Calculated properties

formula & case & theory & remark & thermochemical threshold at 0 K [eV] \\
\hline
the gas-phase dissociative electron attachment e⁻ + AlH2(SMe) → AlH2 + SMe⁻ & - & ωB97M-V//ωB97X-D3(BJ) & not checked against measurements & 2.14 \\
gas-phase dissociative ionization e⁻ + InMe2(nPr) → InMe2⁺ + nPr + 2 e⁻ & - & B2GP-PLYP-D3(BJ)//ωB97X-D3(BJ) & not checked against measurements & 8.27 \\
the gas-phase dissociative ionization e⁻ + BH2(OH) → BH(OH) + H⁺ + 2 e⁻ & - & r²SCAN-D4//ωB97X-D3(BJ) & not checked against measurements & 17.81 \\
electron-attachment-induced OAc loss from gas-phase Mg(OAc)2 giving Mg(OAc)⁻ & - & PBE0-D3(BJ)//ωB97X-D3(BJ) & not checked against measurements & 4.39 \\
gas-phase ion-pair formation e⁻ + AlF3(NHMe2) → AlF3⁻ + HNMe2⁺ + e⁻ & - & B2GP-PLYP-D3(BJ)//ωB97X-D3(BJ) & not checked against measurements & 9.20 \\
gas-phase dissociative ionization e⁻ + Se(OMe)2 → Se(OMe)⁺ + OCH3 + 2 e⁻ & - & r²SCAN-D4//ωB97X-D3(BJ) & not checked against measurements & 10.89 \\
formation of the C2F2⁺ fragment ion via e⁻ + CHF=CF → C2F2⁺ + H + 2e⁻ in the gas phase & parent molecule: 1,2-difluorovinyl radical & PBE0-D3(BJ)//ωB97X-D3(BJ) & not checked against measurements & 13.60 \\
gas-phase ion-pair formation e⁻ + EtC≡CEt → CH3CHCCCH2CH3⁺ + H⁻ + e⁻ & parent molecule: 3-hexyne & ωB97M-V//ωB97X-D3(BJ) & not checked against measurements & 10.01 \\
gas-phase dissociative ionization e⁻ + SiMe(NH2)2 → SiMe(NH2) + NH2⁺ + 2 e⁻ & - & PBE0-D3(BJ)//ωB97X-D3(BJ) & not checked against measurements & 13.98 \\
gas-phase dissociative ionization e⁻ + SiEtCl2 → SiCl2⁺ + C2H5 + 2 e⁻ & - & B2GP-PLYP-D3(BJ)//ωB97X-D3(BJ) & not checked against measurements & 11.41 \\
the gas-phase dissociative electron attachment e⁻ + styrene → C8H7⁻ (SMILES [CH]=Cc1ccccc1) + H & - & B2GP-PLYP-D3(BJ)//ωB97X-D3(BJ) & not checked against measurements & 3.49 \\
gas-phase electron-impact dissociative ionization TaFCl2 + e⁻ → F⁺ + TaCl2 + 2e⁻ & - & CCSD(T)//ωB97X-D3(BJ) & not checked against measurements; a ground state's spin is unsure & 23.74 \\